Calculated properties

compound, method, remark, result
film of ZnSnSb₂(110) (I-42d) on AgInTe₂(110) (I-42d), r2SCAN+rVV10, -, work of separation 1.02 J/m²; closest atomic contact across the interface 2.70 angstrom; dipole-induced energy shift at the interface -0.09 eV
P42/nmc ZrO2(100) on Cmcm InBr(110), r2SCAN+rVV10, -, work of separation 0.96 J/m²; minimum distance across the interface d_min 2.21 angstrom; dipole-induced potential shift at the interface -0.64 eV
film of ZnTe(110) (F-43m) on LaLuO₃(001) (Pnma), r2SCAN+rVV10, -, work of separation 1.22 J/m²; minimum distance across the interface d_min 1.95 angstrom; dipole-induced potential shift at the interface 1.29 eV
film of Zr₂InN(0001) (P6₃/mmc) on Pd₂Si(0001) (P-62m), r2SCAN+rVV10, -, work of separation 4.55 J/m²; minimum distance across the interface d_min 2.74 angstrom; Φ(Zr₂InN) − Φ(Pd₂Si) 0.01 eV
Au(111) deposited on molybdenum disilicide-type WSi₂(101), r2SCAN+rVV10, -, "work of separation 2.76 J/m²; effective work of adhesion min(W_sep, 2γ_metal) 2.45 J/m²; equilibrium contact angle 0 deg; interlayer distance at the interface 1.92 angstrom"
I-42d AgGaS2(110) on F-43m GaP(110), r2SCAN+rVV10, -, work of separation 0.83 J/m²; closest atomic contact across the interface 2.14 angstrom; dipole-induced energy shift at the interface 0.37 eV
C2/m Ni3Sn4(001) on P-4m2 CdZnTe2(001) [zincblende (100)], r2SCAN+rVV10, this method failed a lab check: work of separation, work of separation 0.82 J/m²
La(111) on CoSi2(111) (fluorite structure), r2SCAN+rVV10, this method failed its lab check, "work of separation 3.78 J/m²; effective work of adhesion min(W_sep, 2γ_metal) 1.70 J/m²; equilibrium contact angle 0 deg"